First-principles data

Formula & Symmetry & Case & Theory & Remark & Result & lab value \\
\hline
hexagonal SrCuP & P6$_3$/mmc & Se-for-P substitution, 1 of 8 replaced & DFT-r2SCAN & doubtful & electronic DOS in a window of about ±0.4 eV centered on the Fermi energy 0.202 states/eV per atom & - \\
Fe3Al & Fm-3m & - & DFT-PBEsol & - & lattice parameter a 5.685 angstrom & a = 5.79 Å (cF16) \\
wurtzite zinc sulphide & - & - & DFT-PBE & - & heat of formation -0.82 eV per atom & ZnS (phase not stated): formation enthalpy -205.98 kJ/mol (298.15 K) \\
delta-molybdenum mononitride & P6$_3$mc & - & revPBE & - & electronic DOS in a window of about ±0.4 eV centered on the Fermi energy 0.401 states/eV per atom & - \\
tetragonal HZO & I$\bar{4}$m2 & F-for-O substitution (next to 1 Hf and 2 Zr), doped with 25% fluorine & LAK & - & net spin magnetization integrated over the cell 0.977 Bohr magnetons; maximum local spin moment 0.695 Bohr magnetons & - \\
tetragonal gold(I) bromide & P4$_2$/ncm & two-dimensional (2D) nanosheet, number of layers: 4 & PBE+D3 & - & m$_e$* 0.73 m₀ & - \\
SnPtS2Se2 & P2/m & sheet, 3 layers & r2SCAN+rVV10 & - & calculated minimum direct energy gap 1.383 eV & - \\
cubic cadmium selenide & F$\bar{4}$3m & (110) facet, film 8.6 angstroms in thickness & PBEsol+D3(BJ) & - & calculated minimum direct energy gap 1.358 eV & bulk CdSe (zincblende, F-43m): band gap 1.7 eV (300 K) \\
orthorhombic PbZrS$_3$ & Pnma & (010) facet, film 5.6 angstroms in thickness & HSE06@PBE & - & calculated minimum direct energy gap 2.610 eV & - \\
Pd3P & Pnma & (010) surface, 3.7 Å film & DFT-PBE & doubtful: it includes the strain energy of another functional's geometry & surface formation energy 1.20 J m-2 & - \\
orthorhombic zirconium germanate & Cmmm & (010) facet, film 10.0 angstroms in thickness & DFT-PBE & - & calculated band gap 0.63 eV & - \\
tetragonal InAl$_2$P$_3$ & I$\bar{4}$m2 & (100) facet, film 7.9 angstroms in thickness & optB88-vdW & - & electron affinity 4.45 eV & - \\